With PET-OMat-S (machine-learned potential), we obtain for W7Ta in P-4m2 (remark: without LO-TO splitting) a highest Γ-point phonon frequency of 255 cm⁻¹. With GGA-PBE, we obtain for TlInP2 in P4/mmm a DOS within ~0.2 eV of E_F of 0.374 states/eV per atom and an average v_F of 8.306 10⁵ m/s. With GGA-PBE, we obtain for Ti2HfC3 in I4/mmm a DOS within ~0.2 eV of E_F of 0.143 states/eV per atom. With r2SCAN+SOC, we obtain for rock-salt AlSb in Fm-3m (at 0.5 GPa) (remark: doubtful: it includes the strain energy of another functional's geometry) an enthalpy relative to the wurtzite phase of 270.5 meV per atom. With GGA-PBEsol, we obtain for InAuS in Pma2 (remark: doubtful: it includes the strain energy of another functional's geometry) a ΔE_f of 0.01 eV per atom. With GGA-PBE, we obtain for cobalt monogermanide in Pm-3m (cell parameters taken from CoFe) (remark: doubtful) a net magnetic moment μ of 0.28 μB per atom. With MACE-MPA-0 (machine-learned potential), we obtain for CaZn3O4 in P3m1 a wavenumber of the lowest-lying optical phonon at the Brillouin zone centre (negative if imaginary) of 50.33 cm⁻¹. With GLLB-SC, we obtain for rhombohedral aluminium carbide (under biaxial strain of +0.8% in the (0001) plane) a calculated E_gap of 2.70 eV. In the lab, unstrained Al4C3 (R-3m) shows a band gap of 3.0 eV (approximate value). With GGA-PBE, we obtain for BaCd2CSe in P3m1 (under biaxial strain of +2% in the (0001) plane) a strain energy E_s of 5.009 meV per atom and a half-trace of the in-plane stress tensor (compression negative) of 1.629 GPa. With GGA-PBE, we obtain for Al4HfZrC5 in R3m (-0.75% strain applied along the [11-20] axis) a DOS within ~0.4 eV of E_F of 0.155 states/eV per atom, a strain energy E_s of 0.682 meV per atom and a σ (uniaxial, tension positive) of -2.470 GPa. Calculations on GaInZr2N4 in Cmmm with GGA-PBEsol yield a mass density of 7.433 g/cc, a mean nearest-neighbour (NN) spacing of 2.235 Å, a lattice constant a of 6.411 Å, a cell parameter along the b axis of 9.206 Å, a c of 3.203 Å and an avg. NN distance at the Ga site (6 neighbors) of 2.203 Å. With r2SCAN+D3(BJ), we obtain for B2NP in Amm2 a ΔE_f of -0.27 eV per atom. With GGA-PBE, we obtain for WCS in C2/m (external pressure of 7.5 GPa) a volume per atom of 11.6 A^3/atom. With LDA, we obtain for Ag2In2Sn in Cm a DOS within ~0.2 eV of E_F of 0.367 states/eV per atom. Calculations on Pb2CGe in P63mc with PET-OMat-S (machine-learned potential) yield a volume per atom of 26.1 A^3/atom. With GGA-PBEsol, we obtain for YScTa2O8 in P2 (under biaxial strain of +0.75% in the (010) plane) a volume per atom of 12.1 A^3/atom.